Computed values

With HSE06, we obtain for InNaO2 [R-3m, No. 166] (-2.4% strain along the [1-100] axis, no transverse cell relaxation) a ⟨d_NN⟩ of 2.230 Å, a shortest O–neighbor distance in the first coordination shell of 2.173 Å and a maximum first-shell O–neighbour separation r_max of 2.431 Å.
Calculations on WMoPb2O8 [I-4, No. 82] (lattice fixed to that of Ba2MoWO8) with HSE06 yield a ⟨d_NN⟩ of 1.946 Å and a mean distance d_avg of the 8 nearest atoms from the Pb site of 2.773 Å.
Calculations on BiLuSr2O6 [C2/m, No. 12] (+1.6% biaxial strain in (010), no Poisson relaxation) with HSE06 yield a ⟨d_NN⟩ of 2.205 Å, a shortest Lu–neighbor distance in the first coordination shell of 2.213 Å and a maximum first-shell Lu–neighbour separation r_max of 2.251 Å.
With HSE06, we obtain for Fr3CuAg2Bi2 [C2/m] (on the lattice of Fr3CuAg2Sb2) a ⟨d_NN⟩ of 3.174 Å and a mean distance d_avg of the 3 nearest atoms from the Bi site of 2.721 Å.
With r2SCAN, we obtain for a sheet of SnS2 (under an in-plane biaxial strain of -1.2%) a ⟨d_NN⟩ of 2.562 Å, a separation of the outermost nuclei along the surface normal of 2.955 Å, a shortest Sn–neighbor distance in the first coordination shell of 2.562 Å and a maximum first-shell Sn–neighbour separation r_max of 2.562 Å.
With r²SCAN+D3(BJ), we obtain for SeO2 [P42/mbc] (+2.25% shear strain between [110] and [001]) a ⟨d_NN⟩ of 1.695 Å, a shortest Se–neighbor distance in the first coordination shell of 1.639 Å and a maximum first-shell Se–neighbour separation r_max of 1.808 Å.
With r2SCAN, we obtain for InZn4Cu5 [P4/mmm, No. 123] (+1.6% strain along the [110] axis, no transverse cell relaxation) a ⟨d_NN⟩ of 2.558 Å, a shortest In–neighbor distance in the first coordination shell of 2.788 Å and a maximum first-shell In–neighbour separation r_max of 3.148 Å.
Calculations on GaAu2AsSe4 [I-4, No. 82] (lattice fixed to that of Ag2GaAsSe4) with HSE06 yield a ⟨d_NN⟩ of 2.524 Å and a mean distance d_avg of the 4 nearest atoms from the Au site of 2.639 Å.
Calculations on chalcopyrite CdSiAs2 [I-42d] (-2.25% biaxial strain in the (100) plane, other dimensions held) with HSE06 yield a ⟨d_NN⟩ of 2.399 Å, a shortest Si–neighbor distance in the first coordination shell of 2.327 Å and a maximum first-shell Si–neighbour separation r_max of 2.332 Å.
With r2SCAN, we obtain for Ni2W2Si3Ge [P4mm] (+4.5% shear strain between [100] and [001]) a ⟨d_NN⟩ of 2.498 Å, a shortest Si–neighbor distance in the first coordination shell of 2.438 Å and a maximum first-shell Si–neighbour separation r_max of 3.042 Å.
With r2SCAN, we obtain for Bi2SeO6 [Cmce, No. 64] (lattice fixed to that of Bi2TeO6) a ⟨d_NN⟩ of 2.038 Å and a mean distance d_avg of the 6 nearest atoms from the Se site of 1.900 Å.
Calculations on Ag2PdSe [Cmcm, No. 63] (-2.25% biaxial strain in (001), no Poisson relaxation) with r2SCAN yield a ⟨d_NN⟩ of 2.518 Å, a shortest Pd–neighbor distance in the first coordination shell of 2.422 Å and a maximum first-shell Pd–neighbour separation r_max of 2.422 Å.
Calculations on NiMn7 [Pmmm, No. 47] (+4.5% biaxial strain in (001), no Poisson relaxation) with PBEsol (remark: doubtful) yield a ⟨d_NN⟩ of 2.504 Å, a shortest Ni–neighbor distance in the first coordination shell of 2.518 Å and a maximum first-shell Ni–neighbour separation r_max of 2.583 Å.
With PBEsol, we obtain for Ba2Au2AsSb [P-6m2] a ⟨d_NN⟩ of 2.941 Å, a cell length a of 4.642 Å, a unit-cell parameter c of 9.137 Å and a mean distance d_avg of the 14 nearest atoms from the Ba site of 3.664 Å.
Calculations on AlNa2F5 [Immm, No. 71] (lattice fixed to that of Ag2AlF5) with PBEsol yield a ⟨d_NN⟩ of 1.942 Å and a mean distance d_avg of the 6 nearest atoms from the Na site of 2.393 Å.
With r2SCAN, we obtain for FeCu5 [Cmmm, No. 65] a ⟨d_NN⟩ of 2.526 Å and a unit-cell parameter c of 3.543 Å.
With r2SCAN, we obtain for a sheet of Nb2S2SeTe a ⟨d_NN⟩ of 2.544 Å, a separation of the outermost nuclei along the surface normal of 3.456 Å, a cell length a of 3.469 Å, a unit-cell parameter b of 6.023 Å and a mean distance d_avg of the 6 nearest atoms from the Nb site of 2.596 Å.
With r2SCAN, we obtain for Ag3Pd3Sn2 [R3m] (+4.5% shear strain between [0001] and [1-100]) a ⟨d_NN⟩ of 2.768 Å, a shortest Sn–neighbor distance in the first coordination shell of 2.745 Å and a maximum first-shell Sn–neighbour separation r_max of 3.374 Å.
With r2SCAN, we obtain for Sn4AlCu3Ca2 [P-4m2, No. 115] (lattice fixed to that of Ca2Cu3AlGe4) a ⟨d_NN⟩ of 2.570 Å and an average first-shell bond length around the Sn site of 2.511 Å.
Calculations on Ta3WS8 [P-6m2, No. 187] (lattice fixed to that of WTa3Se8) with r²SCAN+rVV10 yield a ⟨d_NN⟩ of 2.491 Å and a mean distance d_avg of the 3 nearest atoms from the S site of 2.492 Å.
With r2SCAN, we obtain for GaAuSe2 [C2/m, No. 12] (lattice fixed to that of AuAlSe2) a ⟨d_NN⟩ of 2.435 Å and a mean distance d_avg of the 6 nearest atoms from the Ga site of 2.559 Å.
Calculations on CoB [Pnma] (+1.5% shear strain between [100] and [010]) with r2SCAN yield a ⟨d_NN⟩ of 1.950 Å, a shortest Co–neighbor distance in the first coordination shell of 2.065 Å and a maximum first-shell Co–neighbour separation r_max of 2.145 Å.
With r2SCAN, we obtain for SnAuRhTi [F-43m, No. 216] (lattice fixed to that of TiRhCuSn) a ⟨d_NN⟩ of 2.711 Å and a mean distance d_avg of the 8 nearest atoms from the Au site of 2.711 Å.
Calculations on GaCa2Te4 [P2_1/m, No. 11] (lattice fixed to that of Ba2GaTe4) with r2SCAN yield a ⟨d_NN⟩ of 2.827 Å.